First-principles data

Q: What does HSE06 ΔSCF on r2SCAN geometries give for Li on Ga's site next to interstitial Li in β-Ga2O3 (space group C2/m) (charge -1, on the Ga site with 6 O at 1.94 to 2.08 Å, atom: Li with 6 O at 1.83 to 2.37 Å and 1 Li at 2.16 Å, part of the defect) (remark: such values missed their lab check, which had only other elements)?
A: The ΔE_B(Li 1s) relative to Li_Ga (q = -2) is 0.79 eV.

Q: What does HSE06 ΔSCF on r2SCAN geometries give for the complex formed by substitutional Sc on the Mg site and substitutional Li on the Mg site in rock salt MgO (charge 0, atom: Li with 6 O at 2.09 to 2.24 Å, part of the defect) (remark: such values missed their lab check, which had only other elements)?
A: The ΔE_B(Li 1s) relative to Li_Mg (q = -1) is 0.44 eV.

Task: estimate the HSE06 ΔSCF on r2SCAN geometries result for the complex formed by a Li interstitial and substitutional N on the O site in monoclinic HfO₂ (space group #14) (charge 0, on the O site with 4 Hf at 2.14 to 2.25 Å, atom: Li with 4 O at 1.82 to 2.15 Å, 1 N at 2.09 Å and 3 Hf at 2.40 to 2.81 Å, part of the defect) (remark: such values missed their lab check, which had only other elements).
Answer: ΔE_B(Li 1s) relative to Li_Hf (q = -3) 0.52 eV

Task: estimate the HSE06 ΔSCF on r2SCAN geometries result for the complex formed by substitutional O on the N site and substitutional Li on the Ga site in wurtzite GaN (charge -1, atom: Li with 3 N at 2.00 to 2.01 Å and 1 O at 2.12 Å, part of the defect) (remark: such values missed their lab check, which had only other elements).
Answer: ΔE_B(Li 1s) relative to Li_Ga (q = -2) 0.96 eV